Calculated properties

transition-state theory on rev-vdW-DF2//r2SCAN+rVV10 predicts that the reaction O-H* + RuCp2 → O-Ru(C5H5)* + CpH (RuCp2 = bis(cyclopentadienyl)ruthenium) on disordered RuO2 layer on Ru(0001), with 3.8 OH per nm² (a model of ruthenium's native oxide) (1.57 nm² cell, gas at 10 Pa) (remark: not checked against measurements; its electronic state is in doubt; one patch of a glass that a learned potential made) has an Ea for desorption of the gaseous product (Arrhenius, 250 °C) of 1.16 eV and a log10 of the desorption rate constant of the gaseous product in s⁻¹ at 250 °C of 7.5.

transition-state theory on HSE06-D3(BJ)//r2SCAN+rVV10 predicts that the reaction O-H* + HfCl4 → O-HfCl3* + HCl at a full inhibitor layer of pinacolborane (bound by HBpin + H* → BC6H12O2* + H2; 3.3 per nm²), less one molecule per cell, on OH-terminated amorphous HfO2 (6.7 OH nm⁻²) (1.19 nm² cell, gas at 10 Pa) (remark: not checked against measurements; one patch of a glass that a learned potential made; the rate leaves out the wait in a deeper state, so may be far too fast; with estimated vibrations) has an Ea for desorption of the gaseous product (Arrhenius, 250 °C) of 0.24 eV and a log10 of the desorption rate constant of the gaseous product in s⁻¹ at 250 °C of 11.9.

transition-state theory on r2SCAN+rVV10 gives the reaction [C4H9S]* + AlHMe2 → Me* + [C4H9S]AlHMe (AlHMe2 = hydridodimethylaluminium) at a full inhibitor layer of butanethiol (bound by BuSH → C4H9S* + ½ H2; 5.6 per nm²) on TiN(100) (clean surface) (1.78 nm² cell, gas at 10 Pa) (remark: not checked against measurements; in the adsorbed product the ligand only bridges to the surface; other bonds change too; the reference layer relaxed to a lower form; with estimated vibrations) an Ea for desorption of the gaseous product (Arrhenius, 250 °C) of 1.21 eV, a log10 of the pre-exponential of the product desorption step in s⁻¹ at 250 °C of 21.6 and a log10 of the desorption rate constant of the gaseous product in s⁻¹ at 250 °C of 9.9.

transition-state theory on rev-vdW-DF2//r2SCAN+rVV10 predicts that the reaction [C4H9S]* + MoCl5 → Cl* + [C4H9S]MoCl4 at a full inhibitor layer of butanethiol (bound by BuSH → C4H9S* + H*; 4.4 per nm²) on bare NiSi(010) slab cut from the Pnma cell with b as its shortest edge (1.13 nm² cell, gas at 10 Pa) (remark: not checked against measurements; each molecule is taken to wait as the bound ion; other bonds change too; the slab has a lower form; with estimated vibrations) has an Ea for desorption of the gaseous product (Arrhenius, 400 °C) of 1.05 eV and a log10 of the desorption rate constant of the gaseous product in s⁻¹ at 400 °C of 11.5.

transition-state theory on r2SCAN+rVV10 predicts that the reaction C4H9S* + H2 → Et2S + H* at a full inhibitor layer of diethyl sulfide (bound by Et2S → C4H9S* + ½ H2; 2.7 per nm²) on bare Cu(111) (1.48 nm² cell, gas at 10 Pa) (remark: this method missed its lab check on layers' densities and losses; other bonds change too) has an Ea for desorption of the gaseous product (Arrhenius, 250 °C) of 0.76 eV, a log10 of the pre-exponential of the product desorption step in s⁻¹ at 250 °C of 17.6 and a log10 of the desorption rate constant of the gaseous product in s⁻¹ at 250 °C of 10.3.

transition-state theory on ωB97M-V//r2SCAN+rVV10 gives the reaction Ru(chd)(CO)2* + H2 → Ru(chd)(CO)2(H2) (which leaves the surface) on amorphous Ta2O5 with 4.7 OH per nm², carrying the product of Ru(chd)(CO)3 → Ru(chd)(CO)2* + CO (1.27 nm² cell, gas at 10 Pa) (remark: not checked against measurements; one patch of a glass that a learned potential made; the precursor's own reaction is doubtful; the slab has a lower form) an Ea for desorption of the gaseous product (Arrhenius, 250 °C) of 0.89 eV and a log10 of the desorption rate constant of the gaseous product in s⁻¹ at 250 °C of 9.3.

transition-state theory on optB88-vdW//r2SCAN+rVV10 gives the reaction [C4H9S]* + MoCl5 → Cl* + [C4H9S]MoCl4 at a full inhibitor layer of butanethiol (bound by BuSH → C4H9S* + ½ H2; 5.3 per nm²) on W(110) surface covered by half a monolayer of oxygen on triply coordinated sites in a (2×1) pattern (1.70 nm² cell, gas at 10 Pa) (remark: not checked against measurements; each molecule is taken to wait as the bound ion; with estimated vibrations) an Ea for desorption of the gaseous product (Arrhenius, 400 °C) of 1.46 eV and a log10 of the desorption rate constant of the gaseous product in s⁻¹ at 400 °C of 8.6.

transition-state theory on r2SCAN+rVV10 predicts that the reaction [O]* + Mo(cht)(CO)3 → [O]Mo(cht)(CO)2* + CO (Mo(cht)(CO)3 = tricarbonyl(cycloheptatriene)molybdenum) at a full inhibitor layer of acetic acid (bound by AcOH → C2H3O* + O* + ½ H2; 3.9 per nm²) on clean Mo(110) surface (1.54 nm² cell, gas at 10 Pa) (remark: not checked against measurements; a spectator ligand has slipped on or left its metal; with estimated vibrations) has an Ea for desorption of the gaseous product (Arrhenius, 250 °C) of 1.13 eV, a log10 of the pre-exponential of the product desorption step in s⁻¹ at 250 °C of 18.0 and a log10 of the desorption rate constant of the gaseous product in s⁻¹ at 250 °C of 7.1.